DFT results

Crystal; Symmetry; Theory; Average volume per atom [Å³/atom]
silver magnesium gallium selenide (AgMg2GaSe4); Pmn21, #31; r2SCAN; 25.7
titanium germanide (Ti2Ge); P4/nmm, #129; r2SCAN; 16.3
Bi2Zr2O7; Fd-3m; r2SCAN; 14.0
samarium rhodium silicide (SmRh2Si2); I4/mmm, #139; r2SCAN; 16.6
IrOsSbTeS2; Pca21, #29; r2SCAN+rVV10; 18.4
lithium barium strontium arsenide (Li4Ba3SrAs4); P-3m1, #164; r2SCAN; 26.4
strontium nickel rhodium arsenide (SrNi3Rh3As4); P-6m2, #187; LDA; 14.2
Pd7SbAs2; I4/mmm, #139; r2SCAN; 16.6